First-principles data

compound; space group; system; theory; H adsorption energy from a machine-learned potential (geometry optimized with that potential, not DFT) [eV]; O adsorption energy from a machine-learned potential (geometry optimized with that potential, not DFT) [eV]; MLIP-predicted adsorption energy difference (H minus O) at the MLIP-optimized geometry without DFT reoptimization [eV]
YMn2Si2; I4/mmm; (001) slab; learned potential, on a structure that it relaxed and DFT didn't; -0.43; -1.89; 1.47